First-principles data

We ran r²SCAN on HSE06 geometries on Al on Si's site next to N on Si's site in diamond cubic Si [Fd-3m] (charge -1, spin 1/2, about Cs symmetry, nucleus: Si with 4 Si at 2.33 to 2.35 Å, 2.33 Å from the atom with the most spin) and found that its Voronoi spin population of the atom is 0.021 electrons.
When a H–O defect pair (H_i–O_C) in 4H-SiC [P63mc, hexagonal] (4H polytype, charge 0, spin 1/2, on the quasi-cubic site of C, about C1 symmetry, nucleus: C with 4 Si at 1.88 to 1.89 Å, 4.66 Å from the atom with the most spin) is calculated with PBEsol on HSE06 geometries (remark: this charge is never the stable one), the Voronoi spin population of the atom is 0.015 electrons.